[GGA-PBEsol] BAlNSb (Pmm2), at a pressure of 6 GPa: average DOS within approximately ±0.2 eV of the Fermi level = 0.224 states/eV per atom, Fermi-surface average of vF = 7.603 10⁵ m/s